DFT results

Co$_{5}$Li$_{4}$O$_{12}$Sn (C2/m, No. 12), Sn-119 Mossbauer data | r2SCAN meta-GGA | isomer shift against CaSnO3 or SnO2 (Sn) 0.37 mm/s | quadrupole splitting (Sn) -0.49 mm/s | field gradient Vzz (Sn) 5.87 ×10²¹ V/m² | field gradient's asymmetry (Sn) 0.03
TlRhMo2O8 (P-3m1) | r2SCAN meta-GGA | nearest neighbours (Mo–O) 1.72 Å | nearest neighbours (Rh–O) 1.98 Å | nearest neighbours (Tl–O) 2.96 Å
Ag$_{2}$BaRbTe$_{4}$ (I4mm, No. 107) | r2SCAN+rVV10 | states at Fermi level with spin-orbit coupling 0.18 per eV per atom
CoFeMnSi (F-43m, No. 216) | r2SCAN meta-GGA (remark: metallic, and in good metals electrons carry most of the heat) | bulk over shear modulus 1.80 | longitudinal sound speed 7.37 km/s | transverse sound speed 4.17 km/s | mean sound speed 4.63 km/s | Debye temperature 625 K | minimum lattice thermal conductivity 1.8 W/(m K)
TiMnSi2 (Pbam) | r2SCAN meta-GGA | elastic constant (C44) 121 GPa | elastic constant (C55) 128 GPa | elastic constant (C66) 113 GPa
Al$_{2}$Sr$_{2}$Zn$_{3}$ (C2/m, No. 12) | r2SCAN meta-GGA | states at the Fermi level 0.40 per eV per atom
F$_{2}$S$_{2}$Tl$_{2}$U (C2/m, No. 12) | r2SCAN+rVV10 | energy of formation -1.94 eV/atom
LaRu$_{2}$Sn$_{2}$ (I4/mmm, No. 139) | r2SCAN meta-GGA | resistivity times mean free path along worst axis 27.4 ×10⁻¹⁶ Ω m²
Rb3Pm2SmO6 (C2/m) | r2SCAN meta-GGA | volume 18.4 Å³/atom
Ba$_{2}$CuSb$_{2}$ (C2/m, No. 12) | r2SCAN+rVV10 | bulk modulus 42 GPa
Cu$_{2}$ZnZr$_{3}$ (Fd-3m, No. 227) | r2SCAN meta-GGA | absorption of a small sphere in water (400 to 700 nm) 17 μm²/μm³ | absorption of a small sphere in water (700 to 1350 nm) 4.1 μm²/μm³
La$_{2}$N$_{5}$W$_{2}$ (P4/mmm, No. 123) | r2SCAN meta-GGA | states at the Fermi level per eV per atom of its element (La 5d) 0.090 | states at the Fermi level per eV per atom of its element (La 4f) 0.062 | states at the Fermi level per eV per atom of its element (W 5d) 0.50 | states at the Fermi level per eV per atom of its element (N 2p) 0.084
BiCa$_{2}$GaO$_{6}$ (P2$_{1}$/c, No. 14) | HSE06 hybrid DFT | computed least direct gap 2.80 eV | computed band gap with spin-orbit coupling 2.77 eV | computed least direct gap with spin-orbit coupling 2.81 eV
Sr4TiMo3O12 (P2/m) | r2SCAN+U | electron mass (along [101]) 0.42 m_e | electron mass (along b) 3.4 m_e
Fe$_{7}$W$_{6}$ mu phase | r2SCAN meta-GGA | plasma frequency 1.93 eV | rms Fermi velocity 1.42 ×10⁵ m/s | resistivity times mean free path 20.9 ×10⁻¹⁶ Ω m² | lowest plasma frequency 1.92 eV | highest plasma frequency 1.93 eV | resistivity times mean free path along best axis 20.5 ×10⁻¹⁶ Ω m²
Co$_{5}$Mn$_{3}$O$_{16}$ (Cm, No. 8) | r2SCAN+U shifted to the HSE06 gap | refractive index at 589 nm (at 39° from a) 3.29 | refractive index at 589 nm (along b) 3.56 | refractive index at 589 nm (at 40° from c) 3.67
As$_{2}$K$_{2}$PtSe$_{6}$ (P-3, No. 147) | r2SCAN+rVV10 | energy of formation -0.62 eV/atom
Ba$_{3}$CaIr$_{2}$O$_{9}$ (C2/c, No. 15) | HSE06 hybrid DFT | computed band gap 1.00 eV
Ir$_{3}$Ni$_{3}$Ru (P6$_{3}$/m, No. 176) | r2SCAN meta-GGA | plasma frequency 3.10 eV | rms Fermi velocity 1.97 ×10⁵ m/s | resistivity times mean free path 11.6 ×10⁻¹⁶ Ω m² | lowest plasma frequency 2.60 eV | highest plasma frequency 3.92 eV | resistivity times mean free path along best axis 7.78 ×10⁻¹⁶ Ω m²
Pd2Cu2As (C2/c) | r2SCAN meta-GGA | width of hyperbolic range 0.00 eV | mean interband ε2 from 800 to 2500 nm 41
Co$_{3}$Lu (R-3m, No. 166) | r2SCAN meta-GGA | net moment 1.06 μB/atom
AlNb$_{5}$P$_{2}$ (I4/mcm, No. 140) | r2SCAN meta-GGA | plasma frequency 3.94 eV | rms Fermi velocity 4.54 ×10⁵ m/s | resistivity times mean free path 15.3 ×10⁻¹⁶ Ω m² | lowest plasma frequency 3.79 eV | highest plasma frequency 4.24 eV | resistivity times mean free path along best axis 13.3 ×10⁻¹⁶ Ω m²
CaNiO$_{7}$P$_{2}$ (P-1, No. 2) | r2SCAN+U | bulk over shear modulus 1.79 | longitudinal sound speed 6.44 km/s | transverse sound speed 3.65 km/s | mean sound speed 4.05 km/s | Debye temperature 538 K | minimum lattice thermal conductivity 1.5 W/(m K)
Sr3LaCr2O8 (Amm2) | r2SCAN+U | elastic constant (C11) 280 GPa | elastic constant (C12) 95.3 GPa | elastic constant (C13) 88.1 GPa | elastic constant (C22) 273 GPa | elastic constant (C23) 85.1 GPa | elastic constant (C33) 271 GPa
Zr4SnN3 (P63/mmc) | r2SCAN meta-GGA | electrons per atom (filled shells, N 2p) 4.1 | band centre from the Fermi level (filled shells, N 2p) -5.47 eV
Cl$_{6}$CsLiPu (P-31c, No. 163) | r2SCAN+rVV10 shifted to the HSE06 gap | onset of direct absorption at 1 per μm 2.98 eV | computed onset above band gap 0.09 eV | onset of direct absorption at 10 per μm 4.12 eV | direct absorption at 589 nm 0.00 per μm | efficiency of an ideal solar cell 0.5 μm thick by direct absorption 2.7 %
Cu$_{3}$GaTi (Cmcm, No. 63) | r2SCAN meta-GGA | permittivity at 633 nm (ε1) 2.5 | permittivity at 633 nm (ε2) 16
B$_{2}$Co$_{3}$Lu (P6/mmm, No. 191) | r2SCAN meta-GGA | resistivity times mean free path along worst axis 25.0 ×10⁻¹⁶ Ω m² | spin polarisation of current 20 %
As$_{4}$Se$_{8}$Si (F-43m, No. 216) | r2SCAN+rVV10 | mean Bader charge (Si) 2.14 e | mean Bader charge (As) 0.67 e | mean Bader charge (Se) -0.60 e
CrISe (Cmcm, No. 63) | r2SCAN+rVV10 | electron mass within layers 0.49 m_e | electron density of states mass 2.1 m_e | effective density of conduction states at 300 K 7.7e+19 per cm³ | distance to the next conduction band of its spin 0.00 eV | distance to the conduction bottom of the other spin 1.49 eV | hole mass 0.37 m_e
HfNbN (P3m1) | r2SCAN meta-GGA | mean Bader basin volume (Hf) 14.1 Å³ | mean Bader basin volume (Nb) 18.2 Å³ | mean Bader basin volume (N) 11.0 Å³
Ca3In3Ga8 (Immm) | r2SCAN meta-GGA | interband ε2 (3 eV) 19 | interband ε2 (5 eV) 4.5